Simulation summary

The (001) surface of Y5Pb4 (space group Cmce) was studied in DFT-r2SCAN, where its specific surface energy equals 0.97 J/m2.
The (010) surface of GaAlN2 (space group Pna21) was studied in DFT-r2SCAN, where its specific surface energy equals 2.24 J/m2.
Within DFT-r2SCAN, Mo<sub>2</sub>TmNaO<sub>8</sub> (101) (space group No. 126) is found to have a specific surface energy of 0.43 J/m2.
Within DFT-r2SCAN, the (100) surface of Y5Sn4 (space group Cmce) is found to have a specific surface energy of 0.98 J/m2.
Within r2SCAN+rVV10, the (110) surface of CsCuO (space group I4/mmm) is found to have a specific surface energy of 0.31 J/m2.
Within DFT-PBEsol, the (11-1) surface of Ti8Si (space group C2/m) is found to have a specific surface energy of 2.11 J/m2.
Within DFT-r2SCAN, LaSb<sub>3</sub>S<sub>6</sub> (10-1) (space group No. 11) is found to have a specific surface energy of 0.14 J/m2.
Within r2SCAN+rVV10, SnCdCuAgSe<sub>4</sub> (112) (space group No. 82) is found to have a specific surface energy of 0.55 J/m2.
Within r2SCAN+rVV10, the (210) surface of PbSn3Te4 (space group Pm-3m) is found to have a specific surface energy of 0.40 J/m2.
HgCu<sub>2</sub>SiTe<sub>2</sub>S<sub>2</sub> (100) (space group No. 5) was studied in DFT-r2SCAN, where its specific surface energy equals 0.26 J/m2.
Within DFT-r2SCAN, Ti<sub>3</sub>S (021) (space group No. 63) is found to have a specific surface energy of 1.91 J/m2.
The (331) surface of C15 HfFe2 (space group Fd-3m) was studied in DFT-r2SCAN, where its specific surface energy equals 2.75 J/m2.
Within DFT-r2SCAN, the (201) surface of BaSr3Ag4 (space group Pm) is found to have a specific surface energy of 0.51 J/m2.
Within DFT-r2SCAN, AuPd<sub>4</sub>B (100) (space group No. 12) is found to have a specific surface energy of 1.48 J/m2.
Within DFT-r2SCAN, Al<sub>4</sub>Ag<sub>8</sub>Tb (211) (space group No. 139) (remark: perhaps lowered by a distortion) is found to have a specific surface energy of 0.99 J/m2.
Within DFT-r2SCAN, the (10-10) surface of Mg7Ag2 (space group P-3m1) is found to have a specific surface energy of 0.86 J/m2.
Within DFT-r2SCAN, TaHfC<sub>2</sub> (10-14) (space group No. 166) is found to have a specific surface energy of 1.75 J/m2.
Cu<sub>3</sub>MnTi<sub>8</sub> (100) (space group No. 123) was studied in DFT-r2SCAN, where its specific surface energy equals 2.18 J/m2.
CuNi<sub>4</sub>U (210) (space group No. 216) was studied in DFT-r2SCAN, where its specific surface energy equals 2.26 J/m2.
Within DFT-r2SCAN, Au<sub>7</sub>Rb<sub>3</sub> (111) (space group No. 65) is found to have a specific surface energy of 0.49 J/m2.
FeNaK<sub>2</sub>O<sub>3</sub> (101) (space group No. 67) was studied in DFT-r2SCAN, where its specific surface energy equals 0.67 J/m2.
The (001) surface of SrRhBi2 (space group Immm) was studied in r2SCAN+rVV10, where its specific surface energy equals 0.72 J/m2.
ZnCu<sub>2</sub>SiTe<sub>3</sub>S (001) (space group No. 8) was studied in DFT-r2SCAN (remark: may be polar), where its specific surface energy equals 0.77 J/m2.
Within DFT-r2SCAN, ZrSbH (11-22) (space group No. 187) is found to have a specific surface energy of 1.26 J/m2.
The (10-1) surface of Cs2HgIBr3 (space group P21/m) was studied in DFT-r2SCAN, where its specific surface energy equals 0.07 J/m2.
OsTa (110) (space group No. 221) was studied in DFT-r2SCAN, where its specific surface energy equals 1.97 J/m2.
BiCs<sub>3</sub>Se<sub>3</sub> (100) (space group No. 198) was studied in DFT-r2SCAN, where its specific surface energy equals 0.17 J/m2.
OsAl<sub>6</sub>Lu<sub>17</sub>O<sub>36</sub> (-111) (space group No. 1) was studied in DFT-r2SCAN (remark: may be polar), where its specific surface energy equals 1.69 J/m2.
CoFe<sub>5</sub> (111) (space group No. 65) was studied in DFT-r2SCAN, where its specific surface energy equals 2.76 J/m2.
SnPd<sub>5</sub>Si (001) (space group No. 123) was studied in DFT-r2SCAN, where its specific surface energy equals 1.44 J/m2.
Within r2SCAN+U, the (21-34) surface of La3MoO6 (space group R-3) is found to have a specific surface energy of 1.00 J/m2.
CoZrGe (101) (space group No. 62) was studied in DFT-r2SCAN, where its specific surface energy equals 1.71 J/m2.